r2SCAN on HSE06 geometries run on corundum (Al2O3), Ca-Cl pair (CaAl–ClO), charge +2, spin 1, about C1 symmetry, nucleus: Cl with 3 Al at 2.14 to 2.25 Å and 1 Ca at 2.50 Å, part of the defect, 6.03 Å from the atom with the most spin (remark: the isotropic part lacks core polarization; in a test radical the isotropic part was over 25% off the all-electron value) finished: ³⁵Cl isotropic hyperfine coupling constant = 1.02 MHz, anisotropic ³⁵Cl hyperfine parameter b (A∥ = a + 2b) = 1.23 MHz